Calculated properties

amorphous InGaZnO4 of low density (5.53 g/cm³), H atom (of a hydroxyl; nearest O at 0.967 and 2.45 Å; its O has Zn at 2.05 Å (which has 5 O), In at 2.22 Å (6 O), In at 2.25 Å (6 O)) at interstitial H (charge +1; as a hydroxyl; nearest metals Zn at 2.6 Å, In at 2.7 Å, In at 2.8 Å, Ga at 3.2 Å and Ga at 3.2 Å) | r2SCAN (remark: such values missed their lab check, which had only other elements; a learned potential made the glass; includes a lasting rearrangement of the glass) | ²H quadrupole coupling constant C_Q: 0.298 MHz | quadrupole asymmetry parameter η: 0.01